{"compound": "NaBiSnS4", "space_group": "Pnma", "method": "r²SCAN", "formation energy [eV atom⁻¹]": -0.68}
{"compound": "LiOsWO6", "space_group": "P42nm", "method": "r²SCAN", "magnetic energy difference ΔE = E_other − EFM (lowest-energy other order) [meV per magnetic atom]": -138}
{"compound": "Rb2BaCr2O8", "space_group": "R-3m", "method": "r²SCAN", "calculated smallest direct gap [eV]": 3.48}
{"compound": "Ag2CdZn", "space_group": "Fm-3m", "method": "r²SCAN", "formation energy [eV atom⁻¹]": -0.02}